Computed values

At the r²SCAN+SOC level, SbScTe3 (space group Pnma, #62) (remark: The undoped crystal's own electrons and holes change the coefficient by 10 μV/K or more up to 10¹⁸ per cm³ at 600 K and up to 10¹⁹ at 900 K, and the second set's often at heavier doping and lower temperature too. Those values hang on the gap, and on giving electrons and holes the same relaxation time. r2SCAN usually makes a gap too narrow. HSE06 gives these bands a gap of 0.95 eV) shows a undoped conductivity over relaxation time (a, 300 K) of 1.5e-06 ×10¹⁸ per Ω m s and a undoped conductivity over relaxation time (b, 300 K) of 5e-06 ×10¹⁸ per Ω m s.
According to r2SCAN, Mg3Nb6O11 (space group P-3m1, #164) has an electron polaron mass of 1.8 m_e and a hole polaron mass of 2.9 m_e.
At the r²SCAN+SOC level, Se2Zr (space group P63mc, #186) (remark: The undoped crystal's own electrons and holes change the coefficient by 10 μV/K or more up to 10¹⁸ per cm³ at 600 K and up to 10¹⁹ at 900 K, and the second set's often at heavier doping and lower temperature too. Those values hang on the gap, and on giving electrons and holes the same relaxation time. r2SCAN usually makes a gap too narrow. HSE06 gives these bands a gap of 0.92 eV) shows a undoped conductivity over relaxation time (300 K) of 4.3e-05 ×10¹⁸ per Ω m s.
According to r²SCAN with HSE06 band edges, an O-on-N substitution in beta-NaFeO2-type MgN2Si (4a site (0.05, 0.6, 0.36), most favorable growth conditions for the defect) has a formation energy with Fermi level at valence band top (charge -3) of 19.80 eV.
At the r²SCAN+SOC level, Al2FeNiRh2Ti2 (space group P-4m2, #115) shows a magnetic anisotropy constant of 0.054 MJ/m³ and a magnetic anisotropy energy of 0.036 meV per magnetic atom.
According to r²SCAN+SOC, positive charge carriers (holes) in Nb2PdS4Se2 (space group C2/m, #12) (remark: The undoped crystal's own electrons and holes change the coefficient by 10 μV/K or more up to 10²¹ per cm³ at 300 K, up to 10²¹ at 600 K and up to 10²¹ at 900 K, and the second set's often at heavier doping and lower temperature too. Those values, of which some even have their sign reversed, hang on the overlap, and on giving electrons and holes the same relaxation time. r2SCAN can close a real gap) has a Seebeck coefficient at 300 K (doping 1e+18 per cm³) of -6 μV/K and a Seebeck coefficient at 300 K (doping 1e+19 per cm³) of -6 μV/K.
According to r2SCAN, ullmannite-type IrSbSe (space group P213) has a powder d of 1.88 pm/V, a largest d with pump and harmonic polarised alike of 2.57 pm/V and a Miller ratio of 0.001 pm/V.
At the r2SCAN level, the Mössbauer hyperfine parameters of 193Ir in IrRu2 (space group Cmcm, #63) shows a quadrupole splitting (Ir) of -0.19 mm/s.
At the r2SCAN level, O12Y6Zr (space group R-3, #148) shows a nearest neighbours (Zr–O) of 2.11 Å and a nearest neighbours (Y–O) of 2.26 Å.
At the r²SCAN+rVV10 level, GaLa3N (space group Cmcm, #63) shows a field gradient's asymmetry (N) of 0.02.
At the r²SCAN+rVV10 level, CdInSbSe (space group R3m, #160) shows a rms displacement along one axis at 0 K (Cd) of 0.048 Å, a rms displacement along one axis at 0 K (In) of 0.045 Å, a rms displacement along one axis at 0 K (Sb) of 0.042 Å and a rms displacement along one axis at 0 K (Se) of 0.046 Å.
According to r2SCAN, AsCd2P3Si2 (space group C2, #5) has a rms displacement at 298 K (Cd, a) of 0.116 Å, a rms displacement at 298 K (Cd, b) of 0.108 Å, a rms displacement at 298 K (Cd, c) of 0.107 Å, a rms displacement at 298 K (Si, a) of 0.081 Å, a rms displacement at 298 K (Si, b) of 0.083 Å and a rms displacement at 298 K (Si, c) of 0.083 Å.